Simulation summary

RPBE ΔSCF on r2SCAN+rVV10 geometries run on bare C54-phase TiSi2(001), C atom (bonded to 3 H and Si; one of 3 alike) of intact adsorbed SiMe3(OMe), areal coverage of 0.64 per square nanometer (remark: not checked against measurements; the thin slab distorts; the surface is metastable, as it has a lower form; at best metastable, as a reacted form is lower; a bond of the surface opens; the hole is probably overscreened in this small cell) finished: core-level C 1s binding-energy shift (relative to C bonded to 3 H and Si in gaseous SiMe3(OMe), after adding the adsorbate-free surface's work function) = -1.18 eV
PBEsol ΔSCF on r2SCAN+rVV10 geometries run on AlN(0001) surface with three F atoms per four surface Al atoms, C atom (bonded to 3 H and In; C-In 2.11 Å) of intact adsorbed InMe3, areal coverage of 1.00 per square nanometer (remark: not checked against measurements; the slab has an unscreened polarization field; partly dissociated, with a bond stretched by over 18%; at best metastable, as a reacted form is lower; a bond of the surface opens) finished: chemical shift ΔE_b of the C 1s core level relative to C with 3 H and one In as bonded neighbours in an isolated In(CH3)3 molecule = 1.28 eV
HSE06 ΔSCF on r2SCAN+rVV10 geometries run on hydroxylated wurtzite ZnO(10-10), with 3.0 terminal OH, 3.0 bridging OH and 3.0 H2O per nm², C atom (in C6H18N3Sn; bonded to 3 H and N; one of 6 alike) of the adsorbed product of the step O-H* + Sn(NMe2)4 → O-Sn(NMe2)3* + HNMe2, coverage 0.75 per nm² (remark: not checked against measurements; the product may have lower forms) finished: ΔE_B(C 1s) vs. gas-phase Sn[N(CH3)2]4 (C bonded to 3 H and N) = -0.67 eV
RPBE ΔSCF on r2SCAN+rVV10 geometries run on bare Ta(110), C atom (in C2H5Ga; bonded to 2 H, C and Ga) of reacted GaEt3 (split into C2H5Ga (on Ta), C2H5 (on Ta), C2H4 (on Ta) and H (on Ta)), coverage 0.81 per nm² (remark: not checked against measurements; other products may be lower; a charge-transfer final state, so the main line may lie higher) finished: core-level C 1s binding-energy shift (relative to C bonded to 2 H, C and Ga in gaseous GaEt3, after adding the adsorbate-free surface's work function) = -0.86 eV
PBEsol ΔSCF on r2SCAN+rVV10 geometries run on hydroxylated (0001) surface of α-Al2O3 with a bridging OH density of 15.3 nm⁻², C atom (in C3H7AlO; bonded to H, O and 2 C) of the adsorbed product of the step O-H* + O-AlMe(OiPr)* → (O)2Al(OiPr)* + CH4 (earlier: AlMe2(OiPr) monomer binds at O-H and loses Me as CH4), areal coverage of 0.73 per square nanometer (remark: not checked against measurements; the product may have lower forms) finished: C 1s BE shift from gas-phase DMAI (reference atom: C bonded to H, O and 2 C) = -1.68 eV
r2SCAN ΔSCF on r2SCAN+rVV10 geometries run on hydroxylated monoclinic HfO2(-111), with 2.3 terminal OH, 2.3 bridging OH and 2.3 H2O per nm², C atom (bonded to 3 H and C) of intact adsorbed acetic acid, coverage 0.76 per nm² (remark: not checked against measurements; at best metastable, as a reacted form is lower) finished: C 1s core-level shift (CLS) from the line of C with bonds to 3 H and to C in gas-phase AcOH = -0.69 eV, ΔBE_initial-state(C 1s) vs. C bonded to 3 H and C in AcOH(g) = 0.38 eV, core-hole screening contribution to the C 1s binding energy shift with respect to C bound to 3 H and another C in gaseous AcOH = -1.07 eV
RPBE ΔSCF on r2SCAN+rVV10 geometries run on bare Cu(111), C atom (bonded to 3 H and N; one of 6 alike) of intact adsorbed As(NMe2)3, coverage 1.14 per nm² (remark: not checked against measurements; the hole is probably overscreened in this small cell) finished: core-level C 1s binding-energy shift (relative to C bonded to 3 H and N in gaseous As(NMe2)3, after adding the adsorbate-free surface's work function) = -0.48 eV
r2SCAN ΔSCF on r2SCAN+rVV10 geometries run on beta-Si3N4 (0001) (clean surface), C atom (in C5HF6O2; bonded to H and 2 C, and to Si of the surface) of reacted hexafluoroacetylacetone (enol) (split into C5HF6O2 (on N and Si) and H (on N)), areal coverage of 0.67 per square nanometer (remark: not checked against measurements; the surface is metastable, as it has a lower form; other products may be lower) finished: C 1s core-level shift relative to C bonded to H and 2 C in gas-phase Hhfac = -1.61 eV, initial-state part of the C 1s shift (relative to C bonded to H and 2 C in gaseous Hhfac) = 0.05 eV, final-state (screening) part of the C 1s shift (relative to C bonded to H and 2 C in gaseous Hhfac) = -1.66 eV
r2SCAN ΔSCF on r2SCAN+rVV10 geometries run on Si(100)-(2×1) with the dangling bond of every dimer atom saturated by one F, C atom (in C6H18N3Ti; bonded to 3 H and N; one of 6 alike) of reacted Ti(NMe2)4 (split into C6H18FN3Ti (with F from the slab, with no bond to the surface) and C2H6N (on Si)), areal coverage of 0.85 per square nanometer (remark: not checked against measurements; other products may be lower) finished: C 1s core-level shift vs. C bonded to 3 H and N in gas-phase Ti(NMe2)4, averaged over 8 such atoms = 0.62 eV, initial-state part of the C 1s shift (relative to C bonded to 3 H and N in gaseous Ti(NMe2)4, a mean over 8 such atoms) = 1.52 eV, final-state (screening) part of the C 1s shift (relative to C bonded to 3 H and N in gaseous Ti(NMe2)4, a mean over 8 such atoms) = -0.90 eV
RPBE ΔSCF on r2SCAN+rVV10 geometries run on O-precovered Ru(0001) (0.25 ML, hcp sites, 2×2), C atom (bonded to H, 2 C and Mo, and to Ru of the surface) of intact adsorbed Mo(C6H6)2, areal coverage of 0.99 per square nanometer (remark: not checked against measurements; partly dissociated, with a bond stretched by over 18%; at best metastable, as a reacted form is lower; a bond of the surface opens) finished: core-level C 1s binding-energy shift (relative to C bonded to H, 2 C and Mo in gaseous Mo(C6H6)2, after adding the adsorbate-free surface's work function) = -0.38 eV
r2SCAN ΔSCF on r2SCAN+rVV10 geometries run on (101) face of alpha-cristobalite SiO2 carrying 4.9 hydroxyls per square nanometre as single silanols, C atom (in C10H26MoN3O; bonded to 3 H and N; one of 2 alike) of the adsorbed product of the step O-Mo(NtBu)2(NMe2)* + H2O → O-Mo(NtBu)(NHtBu)(NMe2)(OH)* (earlier: Mo(NtBu)2(NMe2)2 binds at O-H and loses NMe2 as HNMe2), areal coverage of 0.61 per square nanometer (remark: not checked against measurements; the product may have lower forms) finished: core-level C 1s binding-energy shift relative to C bonded to 3 H and N in gaseous Mo(NtBu)2(NMe2)2 = 0.40 eV, initial-state part of the C 1s shift (relative to C bonded to 3 H and N in gaseous Mo(NtBu)2(NMe2)2) = 0.99 eV, final-state (screening) part of the C 1s shift (relative to C bonded to 3 H and N in gaseous Mo(NtBu)2(NMe2)2) = -0.59 eV
PBEsol ΔSCF on r2SCAN geometries run on 4H-CSi, substitutional arsenic impurity at the silicon site adjacent to fluorine at an interstitial site, 4H polytype, charge 0, on the Si site with 4 C at 1.88 to 1.89 Å, atom: C with 3 Si at 1.85 to 1.96 Å, 1 As at 1.95 Å and 1 F at 2.26 Å, 2.0 Å from the defect (remark: such values missed their lab check) finished: C 1s XPS chemical shift vs. the equivalent site in the defect-free crystal = 0.50 eV, C 1s binding energy minus its site-averaged value in the defect-free lattice = 0.47 eV
r2SCAN ΔSCF on r2SCAN+rVV10 geometries run on OH-terminated amorphous InGaZnO4 (6.9 OH nm⁻²), C atom (in C8H20N2OTa; bonded to 2 H, N and C; one of 2 alike) of the adsorbed product of the step O-Ta(NtBu)(NEt2)2* + H2O → O-Ta(NtBu)(NEt2)(OH)* + HNEt2 (earlier: Ta(NtBu)(NEt2)3 binds at O-H and loses NEt2 as HNEt2), areal coverage of 0.86 per square nanometer (remark: not checked against measurements; one small patch, and a learned potential made the glass; the surface is metastable, as it has a lower form; the product may have lower forms) finished: core-level C 1s binding-energy shift (relative to C bonded to 2 H, N and C in gaseous Ta(NtBu)(NEt2)3, a mean over 6 such atoms) = -1.11 eV, initial-state part of the C 1s shift (relative to C bonded to 2 H, N and C in gaseous Ta(NtBu)(NEt2)3, a mean over 6 such atoms) = -0.30 eV, final-state (screening) part of the C 1s shift (relative to C bonded to 2 H, N and C in gaseous Ta(NtBu)(NEt2)3, a mean over 6 such atoms) = -0.81 eV
PBEsol ΔSCF on r2SCAN+rVV10 geometries run on clean TiN(100), C atom (bonded to 2 H and 2 C; one of 2 alike) of intact adsorbed BuSH, areal coverage of 0.86 per square nanometer (remark: not checked against measurements; the hole is probably overscreened in this small cell) finished: core-level C 1s binding-energy shift (relative to C bonded to 2 H and 2 C in gaseous BuSH, the lower in binding energy of 2 such, after adding the adsorbate-free surface's work function) = -1.44 eV
r2SCAN ΔSCF on r2SCAN+rVV10 geometries run on bare (100)-oriented germanium surface with asymmetric dimers in a primitive (2×2) pattern, C atom (bonded to 2 H and 2 C; one of 2 alike) of intact adsorbed Ru(EtCp)2, areal coverage of 0.78 per square nanometer (remark: not checked against measurements; partly dissociated, with a bond stretched by over 18%) finished: core-level C 1s binding-energy shift (relative to C bonded to 2 H and 2 C in gaseous Ru(EtCp)2) = -0.31 eV, initial-state part of the C 1s shift (relative to C bonded to 2 H and 2 C in gaseous Ru(EtCp)2) = 1.30 eV, final-state (screening) part of the C 1s shift (relative to C bonded to 2 H and 2 C in gaseous Ru(EtCp)2) = -1.61 eV
RPBE ΔSCF on r2SCAN+rVV10 geometries run on Ir(111), with a quarter layer of O in fcc hollows (2×2), C atom (bonded to 3 H and N; C-N 1.48 Å; one of 2 alike) of intact adsorbed AlH3(NMe3), coverage 0.98 per nm² (remark: not checked against measurements; at best metastable, as a reacted form is lower) finished: core-level C 1s binding-energy shift (relative to C bonded to 3 H and N in gaseous AlH3(NMe3), after adding the adsorbate-free surface's work function) = -1.61 eV
HSE06 ΔSCF run on SiO2/4H-SiC(1-100) interface, C atom (bonded to 1 C at 1.73 Å and 3 Si at 1.90 to 2.00 Å; bonded to the added C; 1.2 Å into the 4H-SiC from the interface) at C on Si's site (charge 0; 2.0 Å into the 4H-SiC from the interface) in a stack (remark: atoms' shifts narrowly missed their lab check; one small model of the interface) finished: C 1s BE shift vs. the same atom without the defect = 0.60 eV
PBEsol ΔSCF on r2SCAN+rVV10 geometries run on beta-Ga2O3 (010) (clean surface), C atom (in C2H6Al; bonded to 3 H and Al) of reacted AlMe3 (split into C2H6Al (on Ga and O) and CH3 (on Ga)), areal coverage of 0.73 per square nanometer (remark: not checked against measurements; the surface is metastable, as it has a lower form; other products may be lower) finished: C 1s photoelectron binding-energy shift ΔE_b, taking C bonded to 3 H and Al in gaseous (CH3)3Al as zero = 0.02 eV
HSE06 ΔSCF on r2SCAN+rVV10 geometries run on clean InP(110), C atom (in C2H6N; bonded to 3 H and N; one of 2 alike) of reacted Sn(NMe2)4 (split into C6H18N3Sn (on In) and C2H6N (on P)), areal coverage of 0.68 per square nanometer (remark: not checked against measurements; other products may be lower) finished: ΔE_B(C 1s) vs. gas-phase Sn[N(CH3)2]4 (C bonded to 3 H and N) = -0.53 eV
HSE06 ΔSCF on r2SCAN+rVV10 geometries run on bare anatase-phase TiO2 (101) substrate, C atom (bonded to 3 H and N; one of 2 alike) of intact adsorbed SiMe3(NMe2), areal coverage of 0.86 per square nanometer (remark: not checked against measurements) finished: C 1s core-electron binding energy (CEBE) relative to that of C with 3 H and one N as bonded neighbours in the free Me3SiNMe2 molecule = -0.55 eV
PBEsol ΔSCF on r2SCAN+rVV10 geometries run on clean (111) facet of bixbyite-structured In2O3, C atom (bonded to H and 2 C) of intact adsorbed acetylacetone (enol), areal coverage of 0.56 per square nanometer (remark: not checked against measurements; at best metastable, as a reacted form is lower) finished: C 1s BE shift (ref. C bound to H and 2 C in Hacac vapor) = -1.45 eV
HSE06 ΔSCF on r2SCAN+rVV10 geometries run on clean (-111) face of ZrO2 in the monoclinic phase, C atom (bonded to 2 H and 2 C; one of 2 alike) of intact adsorbed BuSH, areal coverage of 0.75 per square nanometer (remark: not checked against measurements; at best metastable, as a reacted form is lower) finished: core-level C 1s binding-energy shift (relative to C bonded to 2 H and 2 C in gaseous BuSH, the lower in binding energy of 2 such) = -0.78 eV
PBEsol ΔSCF on r2SCAN+rVV10 geometries run on clean Cu2O(111), C atom (in C4H10Ga; bonded to 3 H and C; one of 2 alike) of reacted GaEt3 (split into C4H10Ga (on O) and C2H5CuO (with CuO from the slab, with no bond to the surface)), areal coverage of 0.81 per square nanometer (remark: not checked against measurements; another termination may be more stable; the surface is metastable, as it has a lower form; includes a rearrangement of the slab; other products may be lower) finished: ΔE_B(C 1s) relative to C bound to 3 H and C in the free Ga(C2H5)3 molecule = -0.87 eV
RPBE ΔSCF on r2SCAN+rVV10 geometries run on clean NiAl(110), C atom (in a molecule with no bond to the surface; bonded to H, 2 C and Ru; one of 8 alike) of intact adsorbed Ru(EtCp)2, areal coverage of 1.08 per square nanometer (remark: not checked against measurements; the hole is probably overscreened in this small cell) finished: core-level C 1s binding-energy shift (relative to C bonded to H, 2 C and Ru in gaseous Ru(EtCp)2, a mean over 8 such atoms, after adding the adsorbate-free surface's work function) = -0.87 eV
PBEsol ΔSCF on r2SCAN geometries run on C (space group Fd-3m), Mg on C's site next to Mg on C's site, charge -2, atom: C with 3 C at 1.48 to 1.59 Å and 2 Mg at 1.82 to 2.28 Å, 1.8 Å from the defect (remark: such values missed their lab check; one k-point can split like atoms by about 0.3 eV) finished: C 1s binding energy shift with respect to the pristine bulk = -3.62 eV
r2SCAN ΔSCF on r2SCAN+rVV10 geometries run on clean W(110), C atom (in CO; bonded to O, and to 2 W of the surface) of the adsorbed product of the step Co(C5H5)(CO)* → Co(C5H5)* + CO* (earlier: CoCp(CO)2 dissociates at its bond to CO), areal coverage of 0.88 per square nanometer (remark: not checked against measurements; the product may have lower forms) finished: vacuum-referenced C 1s binding-energy shift ΔE_b (adsorbate-free work function φ added) from C attached to O and Co in gaseous (η⁵-C₅H₅)Co(CO)₂ = -2.92 eV, initial-state part of the C 1s shift (relative to C bonded to O and Co in gaseous CoCp(CO)2, after adding the adsorbate-free surface's work function) = 0.45 eV, final-state (screening) part of the C 1s shift (relative to C bonded to O and Co in gaseous CoCp(CO)2, after adding the adsorbate-free surface's work function) = -3.37 eV
r2SCAN ΔSCF on r2SCAN+rVV10 geometries run on clean GaN(10-10), C atom (bonded to O and 2 C) of intact adsorbed acetylacetone (enol), areal coverage of 1.01 per square nanometer (remark: not checked against measurements; at best metastable, as a reacted form is lower; less sure, as electrons probably drifted into a level that the hole pulls down) finished: ΔBE(C 1s) vs. C bound to O and 2 C in Hacac(g), with bonds of 1.25, 1.43 and 1.50 Å to heavy atoms = -0.99 eV, final-state (screening) part of the C 1s shift (relative to C bonded to O and 2 C in gaseous Hacac, 1.25, 1.43 and 1.50 Å from its heavy neighbours) = -2.00 eV
RPBE ΔSCF on r2SCAN+rVV10 geometries run on O(2×1)/Mo(110) with threefold-hollow adsorption at θ_O = 0.5, C atom (in C2H6In; bonded to 3 H and In; one of 2 alike) of the adsorbed product of the step InMe3 → InMe2* + Me*, areal coverage of 0.89 per square nanometer (remark: not checked against measurements; the product may have lower forms) finished: chemical shift ΔE_b of the C 1s core level, vacuum-referenced by adding the adsorbate-free surface's work function, relative to C bound to 3 H and In in an isolated In(CH3)3 molecule = -0.24 eV
PBEsol ΔSCF on r2SCAN+rVV10 geometries run on θ-TaN(0001), with a full layer of NH in the places of the next N, C atom (in C3H9Si; bonded to 3 H and Si; one of 3 alike) of the adsorbed product of the step N-H* + SiMe3(NMe2) → N-SiMe3* + HNMe2, areal coverage of 1.12 per square nanometer (remark: not checked against measurements; an idealized termination; the program warned about the relaxation's electronic state; the slab is probably too thin, so it may be 0.4 eV off; the product may have lower forms; the hole is probably overscreened in this small cell) finished: core-level C 1s binding-energy shift (relative to C bonded to 3 H and Si in gaseous SiMe3(NMe2), after adding the adsorbate-free surface's work function) = -2.24 eV
r2SCAN ΔSCF on r2SCAN+rVV10 geometries run on bare Co(0001), C atom (in C6H5S; bonded to H and 2 C, and to Co of the surface; C-C 1.43 to 1.44 Å, C-surface Co 2.32 Å; one of 2 alike) of reacted PhSH (split into C6H5S (on Co) and H (on Co)), coverage 1.19 per nm² (remark: not checked against measurements; other products may be lower) finished: core-level C 1s binding-energy shift (relative to C bonded to H and 2 C in gaseous PhSH, C-C 1.39 to 1.40 Å, after adding the adsorbate-free surface's work function) = -0.58 eV, initial-state part of the C 1s shift (relative to C bonded to H and 2 C in gaseous PhSH, C-C 1.39 to 1.40 Å, after adding the adsorbate-free surface's work function) = 2.18 eV, final-state (screening) part of the C 1s shift (relative to C bonded to H and 2 C in gaseous PhSH, C-C 1.39 to 1.40 Å, after adding the adsorbate-free surface's work function) = -2.76 eV